Calculations on tetragonal AsIn₂P (No. 123) (1 + 1 superlattice) with GFN1-xTB (tight binding) yield a Voigt–Reuss–Hill shear modulus of 37.46 GPa, an aggregate Young's modulus Y (VRH) of 99.43 GPa, a Poisson's ratio from the Hill-averaged bulk and shear moduli of 0.327, a longitudinal sound velocity vl (polycrystalline) of 4.526 km/s, a polycrystalline shear wave velocity of 2.295 km/s and a Debye temperature ΘD from the average sound velocity of 284.1 K. Calculations on orthorhombic NbNiPd (No. 47) (1 + 1 superlattice) with SevenNet-l3i5 (machine-learned potential) yield a Voigt–Reuss–Hill shear modulus of 51.88 GPa, an aggregate Young's modulus Y (VRH) of 143.2 GPa, a Poisson's ratio from the Hill-averaged bulk and shear moduli of 0.380, a longitudinal sound velocity vl (polycrystalline) of 5.229 km/s, a polycrystalline shear wave velocity of 2.300 km/s and a Debye temperature ΘD from the average sound velocity of 316.6 K. Calculations on orthorhombic AlNi₂YZr (No. 44) with PET-OMat-S (machine-learned potential) yield a Voigt–Reuss–Hill shear modulus of 27.59 GPa, an aggregate Young's modulus Y (VRH) of 76.22 GPa, a frequency of the highest optical mode at Γ in the computed cell of 323.2 cm^-1, a Poisson's ratio from the Hill-averaged bulk and shear moduli of 0.382, a longitudinal sound velocity vl (polycrystalline) of 4.828 km/s and a polycrystalline shear wave velocity of 2.113 km/s. Calculations on monoclinic As₂MoNb (No. 5) (3 + 3 superlattice) with PET-MAD-S 1.6 (machine-learned potential) yield a Voigt–Reuss–Hill shear modulus of 92.67 GPa, an aggregate Young's modulus Y (VRH) of 233.2 GPa, a Poisson's ratio from the Hill-averaged bulk and shear moduli of 0.259, a longitudinal sound velocity vl (polycrystalline) of 5.843 km/s, a polycrystalline shear wave velocity of 3.335 km/s and a Debye temperature ΘD from the average sound velocity of 430.2 K. Calculations on CrIrNi (P21/m) with MACE-MPA-0 (machine-learned potential) yield a Voigt–Reuss–Hill shear modulus of 113.9 GPa, an aggregate Young's modulus Y (VRH) of 295.2 GPa, a Poisson's ratio from the Hill-averaged bulk and shear moduli of 0.295, a longitudinal sound velocity vl (polycrystalline) of 5.365 km/s, a polycrystalline shear wave velocity of 2.892 km/s and a Debye temperature ΘD from the average sound velocity of 416.3 K. Calculations on tetragonal Al₂Cu₂Rh (No. 85) (2 + 2 superlattice) with MACE-MPA-0 (machine-learned potential) yield a Voigt–Reuss–Hill shear modulus of 53.75 GPa, an aggregate Young's modulus Y (VRH) of 142.5 GPa, a Poisson's ratio from the Hill-averaged bulk and shear moduli of 0.325, a longitudinal sound velocity vl (polycrystalline) of 5.439 km/s, a polycrystalline shear wave velocity of 2.769 km/s and a Debye temperature ΘD from the average sound velocity of 388.4 K. Calculations on trigonal Cd₅Se₂Te₄Zn (No. 156) with PET-OMat-S+D3(BJ) (machine-learned potential) yield a Voigt–Reuss–Hill shear modulus of 13.30 GPa, an aggregate Young's modulus Y (VRH) of 36.21 GPa, an elastic stiffness coefficient c11 of 60.90 GPa, an elastic stiffness coefficient c12 of 35.86 GPa, an elastic stiffness coefficient c13 of 30.81 GPa and an elastic stiffness coefficient c33 of 75.64 GPa. Calculations on monoclinic AuCaCuSn₂ (No. 13) (2 + 2 superlattice) with PET-MAD-S 1.6 (machine-learned potential) yield a Voigt–Reuss–Hill shear modulus of 21.20 GPa, an aggregate Young's modulus Y (VRH) of 57.53 GPa, a Poisson's ratio from the Hill-averaged bulk and shear moduli of 0.357, a longitudinal sound velocity vl (polycrystalline) of 3.489 km/s, a polycrystalline shear wave velocity of 1.646 km/s and a Debye temperature ΘD from the average sound velocity of 194.4 K. Calculations on rhombohedral AgAuCdCuSc₄ (No. 160) (1 + 1 superlattice) with SevenNet-0 (machine-learned potential) yield a Voigt–Reuss–Hill shear modulus of 10.76 GPa, an aggregate Young's modulus Y (VRH) of 30.90 GPa, a frequency of the highest optical mode at Γ in the computed cell of 175.7 cm^-1, a Poisson's ratio from the Hill-averaged bulk and shear moduli of 0.436, a longitudinal sound velocity vl (polycrystalline) of 3.724 km/s and a polycrystalline shear wave velocity of 1.252 km/s. Calculations on orthorhombic Ba₂CaMgPb₂ (No. 26) (1 + 1 superlattice) with PET-OMAD-S (machine-learned potential) yield a Voigt–Reuss–Hill shear modulus of 18.23 GPa, an aggregate Young's modulus Y (VRH) of 44.16 GPa, a frequency of the highest optical mode at Γ in the computed cell of 177.4 cm^-1, a Poisson's ratio from the Hill-averaged bulk and shear moduli of 0.211, a longitudinal sound velocity vl (polycrystalline) of 2.890 km/s and a polycrystalline shear wave velocity of 1.749 km/s. With PET-MAD-S 1.6 (machine-learned potential), we obtain for BaSrCu2Ge4 (Amm2) (1 + 1 superlattice) a Voigt–Reuss–Hill shear modulus of 40.27 GPa, an aggregate Young's modulus Y (VRH) of 99.83 GPa, a frequency of the highest optical mode at Γ in the computed cell of 235.6 cm^-1, a Poisson's ratio from the Hill-averaged bulk and shear moduli of 0.240, a longitudinal sound velocity vl (polycrystalline) of 4.362 km/s and a polycrystalline shear wave velocity of 2.552 km/s. With SevenNet-l3i5+D3(BJ) (machine-learned potential), we obtain for triclinic Lu₂NbO₈Ta (No. 2) (2 + 2 superlattice) a Voigt–Reuss–Hill shear modulus of 69.47 GPa, an aggregate Young's modulus Y (VRH) of 182.2 GPa, a Poisson's ratio from the Hill-averaged bulk and shear moduli of 0.311, a longitudinal sound velocity vl (polycrystalline) of 5.365 km/s, a polycrystalline shear wave velocity of 2.809 km/s and a Debye temperature ΘD from the average sound velocity of 410.7 K. With PET-MAD-S 1.6 (machine-learned potential), we obtain for Cd3MgSe2S2 (R3m) (2 + 2 superlattice) a Voigt–Reuss–Hill shear modulus of 15.55 GPa, an aggregate Young's modulus Y (VRH) of 42.56 GPa, an elastic stiffness coefficient c11 of 80.22 GPa, an elastic stiffness coefficient c12 of 42.81 GPa, an elastic stiffness coefficient c13 of 39.04 GPa and an elastic stiffness coefficient c33 of 82.64 GPa. With SevenNet-0 (machine-learned potential), we obtain for tetragonal Au₂Ba₂CdMg₄Zn (No. 99) (1 + 1 superlattice) (remark: doubtful: it relaxed to a cell whose proportions differ from the given one's by over 8%) a Voigt–Reuss–Hill shear modulus of 10.15 GPa, an aggregate Young's modulus Y (VRH) of 27.75 GPa, a Poisson's ratio from the Hill-averaged bulk and shear moduli of 0.366, a longitudinal sound velocity vl (polycrystalline) of 2.903 km/s, a polycrystalline shear wave velocity of 1.332 km/s and a Debye temperature ΘD from the average sound velocity of 148.3 K. In experiments on GaP (F-43m), the shear modulus is 56.5 GPa. In experiments on GaP (zincblende, F-43m), the Young's modulus is 142.9 GPa (isotropic polycrystal average). Calculations on wurtzite gallium(III) phosphide (No. 186) with PBEsol yield a Voigt–Reuss–Hill shear modulus of 52.58 GPa, an aggregate Young's modulus Y (VRH) of 130.7 GPa, an elastic stiffness coefficient c11 of 161.7 GPa, an elastic stiffness coefficient c12 of 53.43 GPa, an elastic stiffness coefficient c13 of 35.65 GPa and an elastic stiffness coefficient c33 of 188.8 GPa. With PET-OMat-S (machine-learned potential), we obtain for orthorhombic AsBa₂Cu₂Sb (No. 51) a Voigt–Reuss–Hill shear modulus of 30.69 GPa, an aggregate Young's modulus Y (VRH) of 76.11 GPa, a frequency of the highest optical mode at Γ in the computed cell of 176.4 cm^-1, a Poisson's ratio from the Hill-averaged bulk and shear moduli of 0.240, a longitudinal sound velocity vl (polycrystalline) of 3.871 km/s and a polycrystalline shear wave velocity of 2.265 km/s.